Calculations on one Cl2 molecule in FSG dielectric (SiOF) with [F] = 7 at.% (Si₃₆F₈O₆₈) (bottleneck of one cell, ring atoms: 11 Si and 11 O, center to nearest atom of unperturbed glass: 1.98 Å, shortest contact: 2.76 Å for Cl–F) with transition-state theory on r²SCAN+rVV10 (remark: not checked against measurements; the glass is a bond-switching model; may hold only below about 10^4 Pa; uncertain by an order of magnitude or more; a real film may be far more permeable) yield a common logarithm of that cell's permeation coefficient in mol/(m s Pa) for a dilute gas at 25 °C of -34.8.